DFT results

Within DD-r2SCAN, Mg substituting for Al in theta-Al2O3 (in its lowest form at each charge) (remark: the supercell may bias an open shell's anisotropy; not checked against measurements) is found to have a rate of change of formation energy with (001) in-plane biaxial tensile strain at charge 0 of -133 meV/% and a dE_f/dε (uniaxial stress ∥ [100], tensile ε > 0, q = 0) of -29 meV/%.
an interstitial Cu atom in a-SiC:H with 42% H (charge 0, mean over cells' lowest sites) was studied in HSE06 on r2SCAN geometries (remark: not checked against measurements; the glass is a bond-switching model), where its insertion energy relative to an isolated Cu atom equals -1.15 eV.
AlN(10-10), with one F on each top Al and one H on each top N, after adsorbing 1.1 HF per nm² (0.93 nm² cell) was studied in HSE06//r2SCAN+rVV10, where its ΔV_vac relative to the unmodified surface, referenced to the bulk-like potential in the slab interior equals 0.03 eV.
the gas-phase dissociative ionization e⁻ + ZnMe(NHtBu) → ZnMe⁺ + NHtBu + 2 e⁻ was studied in PBE0-D3(BJ)//ωB97X-D3(BJ) (remark: not checked against measurements), where its 0 K thermochemical threshold energy equals 10.51 eV.
The reaction HfCp(NMe2)3 → Hf(C5H5)(NMe2)2* + NMe2* (HfCp(NMe2)3 = (cyclopentadienyl)tris(dimethylamido)hafnium) at a full inhibitor layer of butylphosphonic acid (bound by BuPO3H2 → PC4H10O3* + ½ H2; 5.4 per nm²) on bare W(110) (1.48 nm² cell, gas at 10 Pa) was studied in transition-state theory on r2SCAN+rVV10 (remark: not checked against measurements; a surface atom is drawn up, over an unknown barrier; from a constrained structure, not a true saddle; the final products' energy is unknown; with estimated vibrations), where its log10 of the net turnover frequency in s⁻¹ at 150 °C, neglecting competing reactions equals -120.4, its log10 of the net turnover frequency in s⁻¹ at 250 °C, neglecting competing reactions equals -98.8 and its log10 of the net turnover frequency in s⁻¹ at 350 °C, neglecting competing reactions equals -84.0.
Within transition-state theory on PBE0-D3(BJ), the gas-phase reaction Si3H8 + HF → SiH(SiH3)2F + H2 (remark: not checked against measurements; the barrier from the reactants' complex may be much higher) is found to have a log10 k_eff (s⁻¹) per molecule at 100 Pa co-reactant pressure and 200 °C of -11.0, a log10 k_eff (s⁻¹) per molecule at 100 Pa co-reactant pressure and 300 °C of -8.5 and a log10 k_eff (s⁻¹) per molecule at 100 Pa co-reactant pressure and 400 °C of -6.8.
Within RPBE//rev-vdW-DF2, the reaction Al(CH3CH(CH2)CH3)2* → Al(CH3CH(CH2)CH3)* + CH3CH(CH2)CH3* on Al-terminated θ-CuAl2(001) is found to have an activation energy from the adsorbed reactant of 0.18 eV.
the reaction C2H6* → 2 CH3* on Si-terminated ZrSi2(021) (axes c < a < b) was studied in harmonic transition-state theory on RPBE//rev-vdW-DF2 (remark: the reactant is unbound in this method, so this means little), where its log10 of the forward rate constant in s⁻¹ at 200 °C equals -11.6, its log10 of the forward rate constant in s⁻¹ at 300 °C equals -7.4 and its log10 of the forward rate constant in s⁻¹ at 400 °C equals -4.4.
The reaction H* + H* → H2(g) (recombinative desorption) at neighbouring atoms of two dimers in one row (Ge-H and Ge-H) on H-covered Ge(001)-2×1, strained by −3.0% in its plane (2.41 nm² cell) was studied in r2SCAN+rVV10, where its TS distance between the two H atoms that become bonded equals 0.78 Å, its TS bond length of the shorter of the two Ge–H bonds that are cleaved equals 2.43 Å, its TS bond length of the longer of the two Ge–H bonds that are cleaved equals 2.45 Å and its lower-bound estimate of the transition structure's imaginary frequency equals 160 cm^-1.
Au substituting for Si in α-quartz SiO2 in P3_221, no. 154 (charge 0, spin 1/2, about C1 symmetry, nucleus: O with 1 Si at 1.65 Å and 1 Au at 1.89 Å, 3.69 Å from the atom with the most spin) was studied in PBEsol on HSE06 geometries, where its isotropic ¹⁷O hyperfine constant A_iso equals -6.64 MHz, its anisotropic ¹⁷O hyperfine coupling constant b (A∥ = a + 2b) equals -43.3 MHz and its spin-up minus spin-down electron count in the atom's Voronoi cell equals 0.263 electrons.
TiO2:Ta (anatase, 4 Ta in place of Ti plus 1 vacant Ti site per 16 f.u.) (lowest arrangement found, stress-free, space group C2, the ideal anatase cell's axes a ≤ b, single domain at 0 K and fixed strain) was studied in GGA-PBEsol (remark: the same calculation in r2SCAN+rVV10 missed its lab check; functionals disagree on whether it's polar), where its ε_r along b between E = −1 and +1 MV/cm equals 105, its polarisation response to a 1 MV/cm field along b, in the less polarisable sense equals 8.48 μC/cm2, its stored energy density at 1 MV/cm along the b axis for the stiffer field polarity equals 3.44 J/cm³, its b-axis polarisation at 1 MV/cm relative to zero field (softer sense) equals 9.85 μC/cm2 and its ESD at 1 MV/cm along b (softer bias polarity) equals 3.72 J/cm³.
Within DD-PBE0, fluorine substituting for oxygen in amorphous Ga2O3 (at an O site originally bonded to Ga at 1.81 Å, Ga at 1.87 Å, Ga at 1.92 Å, Fermi level at the conduction band minimum, against ½F2 and ½O2) (remark: a learned potential made the glass; not checked against measurements; one site in one model) is found to have an energy of formation for charge state +1 of 1.04 eV.